Calculated properties

| formula | case | method | remark | film energy relative to the polar orthorhombic phase (Pca2_1) film [meV per formula unit] |
|---|---|---|---|---|
| Y-doped polar orthorhombic ZrO₂ (Pca2₁) with Y on 6.25% of cation sites and charge-compensating vacancies on 1.56% of O sites | clamped to the polar phase's (111) plane at -2% biaxial strain, in its own lowest orientation, one quasi-random Zr30Y2O63 cell | DFT-r2SCAN | not checked against measurements | -0.7 |